Computed values

compound & symmetry & theory & result \\
\hline
rhombohedral ZrNiAl$_{2}$ & R-3m & DFT (r2SCAN) & Fermi-level DOS projected onto Zr 4d orbitals (per eV per Zr atom) 0.91; Fermi-level DOS projected onto Ni 3d orbitals (per eV per Ni atom) 0.41; Fermi-level DOS projected onto Al 3p orbitals (per eV per Al atom) 0.20 \\
NbNi14Al & P4/mmm & DFT (r2SCAN) & Fermi-level DOS projected onto Nb 4d orbitals (per eV per Nb atom) 0.39; Fermi-level DOS projected onto Ni 3d orbitals (per eV per Ni atom) 1.07; Fermi-level DOS projected onto Al 3p orbitals (per eV per Al atom) 0.19 \\
RuCuZn3 & Cmcm & DFT (r2SCAN) & Fermi-level DOS projected onto Ru 4d orbitals (per eV per Ru atom) 0.95; Fermi-level DOS projected onto Cu 3d orbitals (per eV per Cu atom) 0.10; Fermi-level DOS projected onto Zn 3d orbitals (per eV per Zn atom) 0.012 \\
Na3RhPu3S8 & R-3m & DFT (r2SCAN) & Fermi-level DOS projected onto Rh 4d orbitals (per eV per Rh atom) 0.022; Fermi-level DOS projected onto Pu 6d orbitals (per eV per Pu atom) 0.028; Fermi-level DOS projected onto Pu 5f orbitals (per eV per Pu atom) 2.38; Fermi-level DOS projected onto S 3p orbitals (per eV per S atom) 0.025 \\
rhombohedral Ti$_{2}$V$_{2}$W$_{3}$ & R-3m & DFT (r2SCAN) & Fermi-level DOS projected onto Ti 3d orbitals (per eV per Ti atom) 0.87; Fermi-level DOS projected onto V 3d orbitals (per eV per V atom) 0.95; Fermi-level DOS projected onto W 5d orbitals (per eV per W atom) 0.44 \\
tetragonal CaNbGe & P4/nmm & DFT (r2SCAN) & Fermi-level DOS projected onto Ca 3d orbitals (per eV per Ca atom) 0.20; Fermi-level DOS projected onto Nb 4d orbitals (per eV per Nb atom) 0.86; Fermi-level DOS projected onto Ge 4s orbitals (per eV per Ge atom) 0.012; Fermi-level DOS projected onto Ge 4p orbitals (per eV per Ge atom) 0.44 \\
tetragonal CoRh$_{5}$ & P4/mmm & DFT (r2SCAN) & Fermi-level DOS projected onto Co 3d orbitals (per eV per Co atom) 0.87; Fermi-level DOS projected onto Rh 4d orbitals (per eV per Rh atom) 1.13 \\
hexagonal Zr$_{4}$Ga$_{3}$ & P6/mmm & DFT (r2SCAN) & Fermi-level DOS projected onto Zr 4d orbitals (per eV per Zr atom) 0.50; Fermi-level DOS projected onto Ga 4s orbitals (per eV per Ga atom) 0.009; Fermi-level DOS projected onto Ga 4p orbitals (per eV per Ga atom) 0.090 \\
Y5Ru4Sn & P4/mmm & DFT (r2SCAN) & Fermi-level DOS projected onto Y 4d orbitals (per eV per Y atom) 0.36; Fermi-level DOS projected onto Ru 4d orbitals (per eV per Ru atom) 0.41; Fermi-level DOS projected onto Sn 5s orbitals (per eV per Sn atom) 0.038; Fermi-level DOS projected onto Sn 5p orbitals (per eV per Sn atom) 0.31 \\
rhombohedral Li$_{3}$Ga$_{2}$ & R-3m & DFT (r2SCAN) & Fermi-level DOS projected onto Ga 4s orbitals (per eV per Ga atom) 0.031; Fermi-level DOS projected onto Ga 4p orbitals (per eV per Ga atom) 0.35 \\
hexagonal SrAg$_{4}$Al$_{6}$ & P-6m2 & DFT (r2SCAN) & Fermi-level DOS projected onto Sr 4d orbitals (per eV per Sr atom) 0.34; Fermi-level DOS projected onto Ag 4d orbitals (per eV per Ag atom) 0.040; Fermi-level DOS projected onto Al 3p orbitals (per eV per Al atom) 0.27 \\
LaY2Au2Zn2Si4 & Immm & DFT (r2SCAN) & Fermi-level DOS projected onto La 5d orbitals (per eV per La atom) 0.70; Fermi-level DOS projected onto La 4f orbitals (per eV per La atom) 0.061; Fermi-level DOS projected onto Y 4d orbitals (per eV per Y atom) 0.61; Fermi-level DOS projected onto Au 5d orbitals (per eV per Au atom) 0.098; Fermi-level DOS projected onto Zn 3d orbitals (per eV per Zn atom) 0.015; Fermi-level DOS projected onto Si 3p orbitals (per eV per Si atom) 0.19 \\
hexagonal ZrRuGa & P-62m & DFT (r2SCAN) & Fermi-level DOS projected onto Zr 4d orbitals (per eV per Zr atom) 0.44; Fermi-level DOS projected onto Ru 4d orbitals (per eV per Ru atom) 0.21; Fermi-level DOS projected onto Ga 4s orbitals (per eV per Ga atom) 0.013; Fermi-level DOS projected onto Ga 4p orbitals (per eV per Ga atom) 0.11 \\
Sc5Co6Al & Cmmm & DFT (r2SCAN) & Fermi-level DOS projected onto Sc 3d orbitals (per eV per Sc atom) 0.17; Fermi-level DOS projected onto Co 3d orbitals (per eV per Co atom) 0.16; Fermi-level DOS projected onto Al 3p orbitals (per eV per Al atom) 0.30 \\
Pd2Ge & Pnma & DFT (r2SCAN) & Fermi-level DOS projected onto Pd 4d orbitals (per eV per Pd atom) 0.11; Fermi-level DOS projected onto Ge 4s orbitals (per eV per Ge atom) 0.047; Fermi-level DOS projected onto Ge 4p orbitals (per eV per Ge atom) 0.25 \\
CrV2Te3Se & Cm & DFT (r2SCAN) & Fermi-level DOS projected onto Cr 3d orbitals (per eV per Cr atom) 0.11; Fermi-level DOS projected onto V 3d orbitals (per eV per V atom) 0.57; Fermi-level DOS projected onto Te 5s orbitals (per eV per Te atom) 0.004; Fermi-level DOS projected onto Te 5p orbitals (per eV per Te atom) 0.096; Fermi-level DOS projected onto Se 4p orbitals (per eV per Se atom) 0.083 \\
Sc3Pd12Sb & P4/mmm & DFT (r2SCAN) & Fermi-level DOS projected onto Sc 3d orbitals (per eV per Sc atom) 0.27; Fermi-level DOS projected onto Pd 4d orbitals (per eV per Pd atom) 0.27; Fermi-level DOS projected onto Sb 5s orbitals (per eV per Sb atom) 0.017; Fermi-level DOS projected onto Sb 5p orbitals (per eV per Sb atom) 0.32 \\
tetragonal Zr$_{6}$MnCu & I4/mmm & DFT (r2SCAN) & Fermi-level DOS projected onto Zr 4d orbitals (per eV per Zr atom) 0.77; Fermi-level DOS projected onto Mn 3d orbitals (per eV per Mn atom) 0.67; Fermi-level DOS projected onto Cu 3d orbitals (per eV per Cu atom) 0.11 \\
hexagonal ScCo$_{6}$As$_{4}$ & P-6m2 & DFT (r2SCAN) & Fermi-level DOS projected onto Sc 3d orbitals (per eV per Sc atom) 0.30; Fermi-level DOS projected onto Co 3d orbitals (per eV per Co atom) 0.52; Fermi-level DOS projected onto As 4s orbitals (per eV per As atom) 0.013; Fermi-level DOS projected onto As 4p orbitals (per eV per As atom) 0.18 \\
cubic HfTiCoIr & F-43m & DFT (r2SCAN) & Fermi-level DOS projected onto Hf 5d orbitals (per eV per Hf atom) 0.44; Fermi-level DOS projected onto Ti 3d orbitals (per eV per Ti atom) 1.07; Fermi-level DOS projected onto Co 3d orbitals (per eV per Co atom) 0.18; Fermi-level DOS projected onto Ir 5d orbitals (per eV per Ir atom) 0.24 \\
monoclinic Ti$_{3}$Ni$_{2}$Pd$_{2}$Sb$_{4}$ & Pm & DFT (r2SCAN) & Fermi-level DOS projected onto Ti 3d orbitals (per eV per Ti atom) 0.55; Fermi-level DOS projected onto Ni 3d orbitals (per eV per Ni atom) 0.18; Fermi-level DOS projected onto Pd 4d orbitals (per eV per Pd atom) 0.077; Fermi-level DOS projected onto Sb 5s orbitals (per eV per Sb atom) 0.006; Fermi-level DOS projected onto Sb 5p orbitals (per eV per Sb atom) 0.074 \\
LaCrAs2 & R-3m & DFT (r2SCAN) & Fermi-level DOS projected onto La 5d orbitals (per eV per La atom) 0.082; Fermi-level DOS projected onto La 4f orbitals (per eV per La atom) 0.013; Fermi-level DOS projected onto Cr 3d orbitals (per eV per Cr atom) 0.053; Fermi-level DOS projected onto As 4s orbitals (per eV per As atom) 0.002; Fermi-level DOS projected onto As 4p orbitals (per eV per As atom) 0.018 \\
DyCo2B2 (dysprosium cobalt boride) & I4/mmm & DFT (r2SCAN) & Fermi-level DOS projected onto Dy 5d orbitals (per eV per Dy atom) 0.32; Fermi-level DOS projected onto Co 3d orbitals (per eV per Co atom) 0.35; Fermi-level DOS projected onto B 2p orbitals (per eV per B atom) 0.14 \\
monoclinic Ag$_{8}$In$_{2}$Ga$_{3}$ & P2/m & DFT (r2SCAN) & Fermi-level DOS projected onto Ag 4d orbitals (per eV per Ag atom) 0.051; Fermi-level DOS projected onto In 5s orbitals (per eV per In atom) 0.070; Fermi-level DOS projected onto In 5p orbitals (per eV per In atom) 0.51; Fermi-level DOS projected onto Ga 4s orbitals (per eV per Ga atom) 0.096; Fermi-level DOS projected onto Ga 4p orbitals (per eV per Ga atom) 0.33 \\
TaNi4Ag & F-43m & DFT (r2SCAN) & Fermi-level DOS projected onto Ta 5d orbitals (per eV per Ta atom) 0.47; Fermi-level DOS projected onto Ni 3d orbitals (per eV per Ni atom) 0.68; Fermi-level DOS projected onto Ag 4d orbitals (per eV per Ag atom) 0.048 \\
Zr2NiRu & P4/mmm & DFT (r2SCAN) & Fermi-level DOS projected onto Zr 4d orbitals (per eV per Zr atom) 0.50; Fermi-level DOS projected onto Ni 3d orbitals (per eV per Ni atom) 0.49; Fermi-level DOS projected onto Ru 4d orbitals (per eV per Ru atom) 0.24 \\
rhombohedral LiMn$_{3}$Br$_{8}$ & R-3m & r²SCAN+U+rVV10 & Fermi-level DOS projected onto Mn 3d orbitals (per eV per Mn atom) 0.64; Fermi-level DOS projected onto Br 4p orbitals (per eV per Br atom) 0.85 \\
orthorhombic Ba$_{2}$LaSnSe$_{5}$ & Cmc2$_{1}$ & r²SCAN+rVV10 & Fermi-level DOS projected onto Ba 5d orbitals (per eV per Ba atom) 0.011; Fermi-level DOS projected onto La 5d orbitals (per eV per La atom) 0.025; Fermi-level DOS projected onto La 4f orbitals (per eV per La atom) 0.003; Fermi-level DOS projected onto Sn 5s orbitals (per eV per Sn atom) 0.18; Fermi-level DOS projected onto Sn 5p orbitals (per eV per Sn atom) 0.048; Fermi-level DOS projected onto Se 4p orbitals (per eV per Se atom) 0.053 \\
tetragonal Y$_{2}$RhAl$_{4}$Ge$_{2}$ & I4/mmm & DFT (r2SCAN) & Fermi-level DOS projected onto Y 4d orbitals (per eV per Y atom) 0.49; Fermi-level DOS projected onto Rh 4d orbitals (per eV per Rh atom) 0.14; Fermi-level DOS projected onto Al 3p orbitals (per eV per Al atom) 0.11; Fermi-level DOS projected onto Ge 4s orbitals (per eV per Ge atom) 0.006; Fermi-level DOS projected onto Ge 4p orbitals (per eV per Ge atom) 0.11 \\
tetragonal Ti$_{3}$VZn$_{2}$ & P4/mmm & DFT (r2SCAN) & Fermi-level DOS projected onto Ti 3d orbitals (per eV per Ti atom) 0.77; Fermi-level DOS projected onto V 3d orbitals (per eV per V atom) 0.59; Fermi-level DOS projected onto Zn 3d orbitals (per eV per Zn atom) 0.011 \\
tetragonal La$_{9}$InSn$_{2}$ & P4/mmm & DFT (r2SCAN) & Fermi-level DOS projected onto La 5d orbitals (per eV per La atom) 1.22; Fermi-level DOS projected onto La 4f orbitals (per eV per La atom) 0.13; Fermi-level DOS projected onto In 5s orbitals (per eV per In atom) 0.013; Fermi-level DOS projected onto In 5p orbitals (per eV per In atom) 0.30; Fermi-level DOS projected onto Sn 5s orbitals (per eV per Sn atom) 0.010; Fermi-level DOS projected onto Sn 5p orbitals (per eV per Sn atom) 0.21 \\
monoclinic YRuGeSi & P2$_{1}$/m & DFT (r2SCAN) & Fermi-level DOS projected onto Y 4d orbitals (per eV per Y atom) 0.49; Fermi-level DOS projected onto Ru 4d orbitals (per eV per Ru atom) 0.37; Fermi-level DOS projected onto Ge 4s orbitals (per eV per Ge atom) 0.024; Fermi-level DOS projected onto Ge 4p orbitals (per eV per Ge atom) 0.18; Fermi-level DOS projected onto Si 3p orbitals (per eV per Si atom) 0.16 \\